Calculated properties

Within PBEsol ΔSCF on r2SCAN geometries, the (V_Se + Re_W) complex in 2H-WSe₂ (P6₃/mmc, No. 194) (2H polytype, at the measured lattice, charge +1, atom: Se with 1 Re at 2.50 Å and 2 W at 2.52 to 2.53 Å, 2.5 Å from the defect) (remark: such values missed their lab check, which had only other elements) is found to have a ΔEB(Se 3d) relative to the perfect crystal of 0.59 eV.